Calculated properties

According to HSE06 hybrid DFT, B on C's site next to O on C's site in C (Fd-3m) (charge -2, spin 1/2, about C1 symmetry, nucleus: C with 3 C at 1.47 to 1.49 Å, with the most spin) has a ¹³C isotropic hyperfine parameter a_iso of 187 MHz, a ¹³C anisotropic hyperfine parameter b (A∥ = a + 2b) of 68.2 MHz, a spin density integrated over the atom's Voronoi cell of 0.574 electrons, an integrated s spin density inside the atomic PAW sphere of 0.038 electrons and a p-projected spin magnetization within the atom's PAW sphere of 0.372 electrons.
According to DFT (PBEsol), the band of the N-H stretch of hydrogen-bonded NH2 bonded to Hf and Si (the higher in wavenumber of 2 such; one mode per cell) at the reacting site before the step N-H* + N-Hf(NH2)3* → (N)2Hf(NH2)2* + NH3 (earlier: HfCl4 binds at N-H and loses Cl as HCl, then NH3 replaces the grafted group's Cl with NH2, releasing HCl (three times)) on β-Si3N4(0001) with 6.0 NH2 and 6.0 NH per nm² (1.5 nm² cell) (remark: such values missed their lab check in r2SCAN+rVV10) has a harmonic frequency of 3119 cm⁻¹.
According to r2SCAN+rVV10, an Al atom (bonded to 3 C, and to F of the surface) of intact adsorbed AlMe3 on F-covered Si(100)-p(2×1) with all dimers doubly occupied (one F per dimer Si) (coverage 0.85 per nm²) (remark: at best metastable, as a reacted form is lower) has a smallest bond length d(Al–C) of 1.95 Å, a length of the longest aluminum–carbon bond of 1.97 Å, an Al–F bond length to the surface of 2.07 Å and a height above the topmost non-hydrogen atom of the adsorbate-free surface of 1.3 Å.
According to HSE06 hybrid DFT, N on O's site next to Ta on Hf's site in monoclinic HfO2 (P21/c) (on the O site with 3 Hf neighbours at a mean 2.08 Å, net spin 0 μB at charge +2 and 1 μB at charge +1) (remark: one charge is never the lowest (negative U); a lower electronic state was found; the host also self-traps holes; such energies were too low in their lab check) has a vertical absorption energy for exciting a valence band electron to the defect at charge +2 of 5.18 eV.
At the r2SCAN ΔSCF on r2SCAN+rVV10 geometries level, a surface Cu atom (bonded to 9 Cu, and to Sn of the adsorbate; level with the adsorbate-free surface's top heavy atom; one of 3 alike) beside reacted Sn(NMe2)4 (split into C6H18N3Sn (on Cu) and C2H6N (on Cu)) on clean Cu(111) (coverage 0.67 per nm²) (remark: its lab check passed, but had no case like this; other products may be lower) shows a Cu 2p3/2 binding energy (referenced to the Fermi level, calibrated to one measured line) of 932.85 eV, an EB(Cu 2p3/2) − EB(substrate Cu 2p3/2) of 0.05 eV, an initial-state component of the Cu 2p3/2 binding energy shift with respect to the substrate line of -0.04 eV and a Cu 2p3/2 core-level shift from the substrate line (final-state part only) of 0.09 eV.
According to TASK on r2SCAN geometries, Zn₂SnO₄ (P₄₁₂₂) doped to 3.1×10²¹ cm⁻³ with Cl on the O sublattice (6.25% of sites) (periodic array of neutral dopants, site beside 3 Zn and 1 Sn, at the undoped r2SCAN lattice, no spin-orbit coupling) (remark: the same calculation in HSE06 missed its lab check) has an EF − EV of 4.587 eV, a shift of the absorption edge to higher energy of 1.693 eV, an optical effective mass of electrons m*_opt of 0.653 m_e and an unscreened plasma energy ħω_p of 2.55 eV.
According to r2SCAN meta-GGA, an extra Ir atom in amorphous SrTiO3 (charge 0, mean over cells) (remark: a learned potential made the glass) has a q_Bader(Ir) at the starting point of migration of -0.08 e, a N↑ − N↓ in the initial state of migration of 1 Bohr magnetons, a minimum Ir–neighbour separation at the beginning of the migration path of 1.94 Å and a deformation energy of the glass, initial site of the hop of 1.27 eV.
According to r2SCAN ΔSCF on r2SCAN+rVV10 geometries, a surface O atom (bonded to 2 Al, and to Sb of the adsorbate; accepting an H bond from O; level with the adsorbate-free surface's top heavy atom) beside the adsorbed product of the step O-H* + Sb(OEt)3 → O-Sb(OEt)2* + EtOH on (0001)-oriented α-Al₂O₃ with its surface hydroxylated to 15.3 bridging OH per nm² (coverage 0.73 per nm²) (remark: its lab check passed, but had no case like this; the product may have lower forms) has an initial-state component of the O 1s binding energy shift with respect to the substrate line of 0.39 eV.
At the ωB97X-D3(BJ) level, gaseous Co(CO)2(NO)(NH3)⁻ (doublet, in loosely held pieces, anion of: amminedicarbonyl(nitrosyl)cobalt) shows a Hirshfeld atomic charge of Co of -0.13 e and a Hirshfeld spin density on Co of -0.76.
At the RPBE at r2SCAN's lattice level, Si_Ga in GaP (gallium(III) phosphide) (charge +1, Td symmetry) shows a Si–P separation averaged over 4 neighbours of the defect's silicon atom (64-site supercell, single-k-point sampling) of 2.282 Å.
At the DD-PBE0 on HSE06 geometries level, the F_O-Sc_Zr complex in m-zirconium oxide (charge +1, spin 1/2, on the O site with 3 Zr at a mean 2.09 Å, about C1 symmetry, nucleus: F with 2 Zr at 2.18 to 2.29 Å and 1 Sc at 2.19 Å, part of the defect, 2.79 Å from the atom with the most spin) shows an isotropic part of the fluorine-19 hyperfine coupling of 12.4 MHz, a ¹⁹F dipolar hyperfine coupling T (A∥ = A_iso + 2T) of 15.0 MHz and a spin density integrated over the atom's Voronoi cell of 0.007 electrons.
According to DFT (PBEsol), α-tungsten monoboride (remark: not checked against measurements) has a λe-ph of 0.456, a transport electron-phonon coupling constant λtr along a of 0.520, a λtr along the c axis of 0.439 and an ωln (log-averaged phonon frequency) of 24.2 meV.
According to PBEsol (partly with r2SCAN force constants) + T-matrix and Boltzmann transport, Nb_In in rhombohedral ZnInGaO₄ (IGZO) (R3m) (ordered model, charge +2, no free-carrier scattering, 1e20 defects/cm³, 300 K, relaxation-time approximation) (remark: the same calculation in r2SCAN missed its lab check on dopants that give free carriers; the defect's scattering is probably a little low; the change in the bonds probably reaches beyond the atoms calculated; the real, disordered material conducts heat much less well) has a phonon mean free path ℓ at which the normalised accumulated κ is 50% of 190 nm.
At the r2SCAN meta-GGA level, interstitial Cl in Ti2N (P42/mnm) (most stable site, Cl takes a site of N and pushes that atom out, Cl next to 6 Ti, host N displaced off the lattice sites, Cl taken from Cl2 gas) (remark: not checked against measurements; the lowest interstitial has a host atom off its site, which may take a high barrier to reach; in the undisturbed crystal it would dissolve less, bind to vacancies more strongly and perhaps move faster) shows an energy of solution ΔE_sol (ZPE not included) of 1.56 eV and a ZPE-corrected solution energy of 1.62 eV.
According to HSE06 on r2SCAN geometries, an O atom (bonded to 2 Ga and 1 Zn at 1.83 to 2.01 Å) in amorphous oxide of Ga and Zn in the atomic ratio 2:1 (defect-free, quenched sample 5) (remark: such values missed their lab check; a learned potential made the glass) has a ¹⁷O quadrupole coupling constant (C_Q) of 5.35 MHz.
According to HSE06 hybrid DFT, Hf on Mo's site in a stack of monoclinic HfO2(010) between Mo(110) electrodes with 5.6 more O per nm² (in the electrode's outer plane at interface 1, at a site bonded to 9 Mo + 2 O, 9.4×10¹³ per cm²) (remark: one site in one model) has a Bader charge of the Hf atom of 1.73 e.
According to r2SCAN meta-GGA, an O atom (bonded to 2 In and 1 Ga at 1.87 to 2.16 Å) in amorphous mixed oxide of indium, gallium and zinc in the atomic proportions 1:1:2 (defect-free, quenched sample 8) (remark: such values missed their lab check; a learned potential made the glass) has a ¹⁷O quadrupole coupling constant (C_Q) of 5.15 MHz and an EFG asymmetry parameter η of 0.49.
At the PBEsol on HSE06 geometries level, Cu on B's site in BN (F-43m) (charge 0, spin 1, about C2v symmetry, nucleus: Cu with 4 N at 1.79 to 1.82 Å, part of the defect and with the most spin) (remark: not checked against measurements) shows a CQ(⁶³Cu) of -73.3 MHz.
According to r2SCAN-D4/SMD//B3LYP-D4, hydrolysis of the Sc–O bond in the Sc₂O₃ cluster model ScF₂(H₂O)-OSc(OH)₂(H₂O) by H2O in aqueous solution (3 further explicit waters, in pure water, hydrolysis) (remark: this method missed its lab check; the metal has fewer neighbors than in many solids, so may react far more easily than its film; the metal may hold too few waters; ωB97M-V's barriers on metals are below measured ones; forms with a further bridge, which can be much lower, were left out) has a Gibbs energy of activation at 25 °C taken as the largest increase from the reactants or any preceding minimum of 42.2 kJ mol⁻¹ and a log10 of the reaction rate per bond in 1/s from the Eyring equation for pure water at 25 °C of 5.4.
According to HISS, vacant N site near the boundary between SiO₂ and GaN(11̄00) (6.2 Å into the GaN from interface 1, at a site bonded to 4 Ga, Fermi level at the VBM of GaN, against N2 molecules) (remark: one site in one model; not checked against measurements) has a formation energy (q = +3) of -0.51 eV, a formation energy (q = +2) of 0.32 eV, a formation energy (q = +1) of 1.10 eV, a formation energy (q = 0) of 4.53 eV and a formation energy (q = -1) of 8.10 eV.
According to HSE06 on r2SCAN geometries, an O atom (bonded to 2 In, 1 Ga and 1 Zn; 2.83 Å from the defect) at interstitial H (charge -1; as H on metal; nearest metals Zn at 1.7 Å, In at 1.8 Å, Ga at 2.8 Å, In at 3.3 Å and In at 3.4 Å) in amorphous mixed oxide of indium, gallium and zinc in the atomic proportions 4:1:1 (remark: such values missed their lab check; a learned potential made the glass; usually not the lowest form at this charge) has a ¹⁷O quadrupole coupling constant (C_Q) of -2.65 MHz.
According to rev-vdW-DF2//r2SCAN+rVV10, the reaction O-H* + O-SnCl3* → (O)2SnCl2* + HCl (later ligand exchange; following O-H* + SnCl4 → O-SnCl3* + HCl; the grafted Sn is bonded to one O and one OH of the surface) on amorphous SiO2 with 4.1 OH per nm² (1.45 nm² cell) (remark: not checked against measurements; one patch of a glass that a learned potential made) has a reaction energy to the separated products of 0.82 eV, a ΔEr to the adsorbed product state, prior to desorption of 0.45 eV and an E_des of the gaseous product of 0.37 eV.
According to r2SCAN meta-GGA, one Cl atom replacing one O atom in amorphous In-Zn oxide (In:Zn atomic ratio 5:1) (remark: a learned potential made the glass; not checked against measurements; some sites trap no further electrons; some of its traps are shallow in r2SCAN, and may ionise in a larger cell) has a σ[ε(+1/-1)], site-to-site of 0.41 eV.
According to RPBE on rescaled rev-vdW-DF2 geometries, substitutional Ir at a lattice site 4.0 Å below the stepped Mo(321) surface (remark: the same calculation in rev-vdW-DF2 missed its lab check on pure metals) has an energy to replace one molybdenum atom with iridium using the elemental solids as reservoirs of 0.24 eV.
According to r2SCAN meta-GGA, a Zn atom (bonded to 5 O at 1.91 to 2.27 Å) in amorphous oxide of Ga and Zn in the atomic ratio 1:5 (defect-free, quenched sample 5) (remark: such values missed their lab check; a learned potential made the glass) has a ⁶⁷Zn quadrupolar coupling constant C_Q of -27.6 MHz and an EFG asymmetry parameter η of 0.66.
At the optB88-vdW//rev-vdW-DF2 level, the reaction Ir(MeCp)(chd)* → Ir(cyclo[CH2CHCHCHCHCH])(MeCp)* + H* on Ir(211) precovered with 1.6 (MeCp) per nm² (1.82 nm² cell, chd: 1,3-cyclohexadiene) (remark: the same calculation in rev-vdW-DF2 missed its lab check on clean surfaces' barriers; an adsorbate's ring lies on the surface, and has nearly left its metal) shows a forward activation barrier from the adsorbed reactant of 1.04 eV.
At the r2SCAN meta-GGA level, an In atom (bonded to 6 O; 3.86 Å from the defect) at an O vacancy holding one H (charge -1; as H on metal; the missing O was bonded to 1 In and 2 Ga; nearest metals Ga at 1.8 Å, Ga at 2.0 Å, In at 2.4 Å, Ga at 2.8 Å and In at 3.1 Å) in amorphous In-Ga oxide (In:Ga = 2:1) (remark: not checked against measurements; a learned potential made the glass; it may ionize in a larger cell; metals trap two of the electrons, and in HSE06 such forms are almost never as stable as charge +1; without the cell's charged background, about 0.2 eV higher per unit of positive charge; with the core hole its sign may differ) shows a ΔEB(In 1s, initial state) with respect to the pristine-film In average of -0.12 eV and a change in the atom's initial-state In 1s binding energy on introducing the defect of -0.08 eV.
According to rev-vdW-DF2, an ordered monolayer of the carboxylic acid C7H5F9O2 (R-COOH → RCOO* + H*, R = 1H,1H,2H,2H-perfluorohexyl, H* on a surface anion) on bare (101̄0) surface of AlN (2.59 molecules per nm², 2 per cell) has a total number of gauche linkages in the tails of 0 per cell, an average number of molecule–surface bonds of 2 per molecule and a mean bonding distance between oxygen in the molecule and aluminum in the surface of 1.88 Å.
According to harmonic transition-state theory on optB88-vdW//rev-vdW-DF2, the elementary step Al(CH₃)₂Cl* → Al(CH₃)₂* + Cl* on the Al termination of Al₃Ta(110) at 7.2 nm⁻² Br precoverage (1.4 nm² cell) (remark: the same calculation in rev-vdW-DF2 missed its lab check on clean surfaces' barriers; the surface itself rearranges; the layer rearranges into a lower form than its reference; the layer has a lower arrangement that the search missed; counts from the reactant's rearranged layer; may include a further rebuilding of the surface; may be too fast, as any rise to the separated fragments isn't counted) has a log10 of the rate constant of the forward reaction in s⁻¹ at 200 °C of 6.5, a log10 of the rate constant of the forward reaction in s⁻¹ at 300 °C of 7.6 and a log10 of the rate constant of the forward reaction in s⁻¹ at 400 °C of 8.4.
At the r2SCAN meta-GGA level, polar Pca2₁ HfO₂ with cation-site fractions of 6.25% Al and 3.12% W (stress-free, one quasi-random Hf29Al2WO64 cell) (remark: not checked against measurements) shows a unit-cell dimension a of 5.262 Å, a b of 4.996 Å and a c of 5.039 Å.
At the B2GP-PLYP-D3(BJ)//ωB97X-D3(BJ) level, Cl⁻ production by DEA to gas-phase GaCl₂(NiPr₂) with GaCl(NiPr₂) as the neutral fragment (remark: not checked against measurements) shows a thermochemical threshold Eth(0 K) of 0.82 eV.
At the HSE06 hybrid DFT level, P_Al in tetragonal ordered AlSb₀.₅As₀.₅ (P4̄m2) (an ordered alloy) (remark: spin-orbit coupling matters here, and is left out) shows a (+2/+1) double donor level above the valence band of 0.36 eV, a (+2/+1) double donor level below the conduction band of 0.98 eV, a (+1/0) donor level above the valence band of 0.71 eV and a donor ionization energy (+1/0) of 0.64 eV.